Ba2SrHfTi2O9 (P3m1, #156), neutral point defect Sr_i, 30-atom cell, from the pure elements
functional: PBEsol
formation enthalpy: 5.21 eV

CdHgTe2 (Cm, #8), neutral point defect V_Te (site 6 of 6), 36-atom cell, from the pure elements
functional: PBEsol
formation enthalpy: 1.73 eV

TiNbCuAl5 (P4/mmm), neutral Nb-on-Ti antisite, 32-atom cell, from the pure elements
functional: MACE-MPA-0 (machine-learned potential)
formation enthalpy: 0.07 eV

InBP2 (P3m1, #156), neutral point defect In_B, 36-atom cell, from the pure elements
functional: r2SCAN+rVV10
formation enthalpy: -1.20 eV

SnGeO2 (P4/nmm), neutral Sn-on-Ge antisite, 32-atom cell, from the pure elements
functional: rev-vdW-DF2
formation enthalpy: -0.44 eV

Al4PSbAs2 (I-4, #82), neutral point defect Sb_P, 32-atom cell, from the pure elements
functional: r²SCAN
formation enthalpy: 1.14 eV

O3-type NaCrS2, neutral point defect V_S, 28-atom cell, from the pure elements
functional: PET-OMat-S (machine-learned potential)
formation enthalpy: 2.85 eV

In4Sb3As (P-43m, #215), neutral point defect V_In, 32-atom cell, from the pure elements
functional: LDA
remark: doubtful: it includes the strain energy of another functional's geometry
formation enthalpy: 2.78 eV

GaAl5Sb6 (P3m1, #156), neutral point defect Sb_i, 36-atom cell, from the pure elements
functional: PET-OMat-S (machine-learned potential)
formation enthalpy: 2.92 eV

maldonite (Au2Bi), neutral point defect V_Bi, 24-atom cell, Bi-rich
functional: optB86b-vdW
remark: doubtful: it includes the strain energy of another functional's geometry
formation enthalpy: 1.44 eV

Nb4Co4Sn3Pb (P-43m), neutral Nb vacancy (site 1 of 2), 24-atom cell, from the pure elements
functional: PBEsol
formation enthalpy: 4.29 eV

Mg3Zn5O8 (Pm, #6), neutral point defect H_i, 32-atom cell, from the pure elements
functional: PBE+D3(BJ)
remark: doubtful: it includes the strain energy of another functional's geometry
formation enthalpy: 1.39 eV

rock salt CaTe (Fm-3m, #225), neutral point defect V_Te, 32-atom cell, Te-rich
functional: MACE-MPA-0 (machine-learned potential)
formation enthalpy: 3.84 eV

Au (Fm-3m, #225), neutral point defect V_Au, 27-atom cell, from the pure elements
functional: EAM (force field)
formation enthalpy: 1.21 eV
experiment: Au (fcc, Fm-3m): vacancy formation energy 0.93 eV

LaAlSi (I41md, #109), neutral point defect Al_La, 30-atom cell, from the pure elements
functional: AM05
remark: doubtful: it includes the strain energy of another functional's geometry
formation enthalpy: 4.18 eV

TaSiC2 (P63mc, #186), neutral point defect C_i, 32-atom cell, from the pure elements
functional: PBE
formation enthalpy: 1.90 eV

LuF3 (P-3c1, #165), neutral point defect V_Lu, 24-atom cell, F-rich
functional: PBE
formation enthalpy: 2.37 eV

TaWSi2C4 (P3m1, #156), neutral point defect Cu_i, 32-atom cell, from the pure elements
functional: r²SCAN
remark: doubtful: it includes the strain energy of another functional's geometry
formation enthalpy: 2.02 eV

MoAl12 (Im-3, #204), neutral point defect V_Al, 26-atom cell, Mo-rich
functional: LDA
remark: doubtful: it includes the strain energy of another functional's geometry
formation enthalpy: 1.74 eV

Si5C (Imm2), neutral C vacancy, 30-atom cell, Si-rich
functional: PBEsol
formation enthalpy: 1.66 eV

Al3As2Sb (Cm, #8), neutral point defect V_As, 30-atom cell, from the pure elements
functional: PET-OMat-S (machine-learned potential)
formation enthalpy: 3.69 eV

Ge3Si5 (Amm2), neutral H interstitial, 32-atom cell, Si-rich
functional: LDA
formation enthalpy: 1.24 eV

half-Heusler HfPdSn (F-43m), neutral Pd-on-Sn antisite, 24-atom cell, from the pure elements
functional: LDA
formation enthalpy: 2.36 eV

HfGeO4 (Cmmm, #65), neutral point defect V_Ge, 24-atom cell, from the pure elements
functional: vdW-DF-cx
remark: doubtful: it includes the strain energy of another functional's geometry
formation enthalpy: 10.20 eV